beta-silicon nitride, carbon–phosphorus defect pair (C_{Si}–P_{Si}), charge +1, atom: N with 1 P at 1.55 Å and 1 Si at 1.67 Å, 1.5 Å from the defect by DFT-r2SCAN => Bader charge of N (ground state) -2.13 e, change in the Bader charge of N (from the perfect crystal) 0.18 e
Ag at the Σ5 symmetric tilt grain boundary on the (210) plane with [001] tilt axis in fcc Cu, one solute atom per 0.86 nm² by DFT-r2SCAN (remark: only its sign was checked against measurements) => Rice-Wang change in the work of separation per solute atom (negative if embrittling) (solute at its most stable site on either fracture surface) -0.26 eV, change in the work of separation per area (solute at its most stable site on either fracture surface) -0.05 J/m²
Ru in bcc Mo (at the Σ13 (431)[-111] STGB), substituting for Mo, 0.99 solute atoms per nm² by r2SCAN + Landauer transport (remark: this method missed its lab check on pure metals' clean boundaries; may not be converged) => specific resistance added to the clean boundary's 0.009 fΩ m², specific resistance 0.819 fΩ m², mean electron reflection probability 49.3 %, Landauer conductance per area 0.6012 ×10¹⁵ S/m²
an isolated pair of neutral Ni and Re atoms, lowest electronic state found, spin-unrestricted by scalar-relativistic Hartree-Fock (remark: unlike r2SCAN's) => net number of unpaired spins (0.35 Å apart) 3, net number of unpaired spins (0.4 Å apart) 3, net number of unpaired spins (1.8 Å apart) 7, net number of unpaired spins (2 Å apart) 7